Simulation summary

PBEsol run on Si self-diffusion along the Σ5 (310)[001] symmetric tilt grain boundary in diamond-cubic Si, charge 0 (remark: not checked against measurements; not relaxed in its magnetic state; a lower path may exist) finished: migration barrier of the Si vacancy (along [001]) = 1.71 eV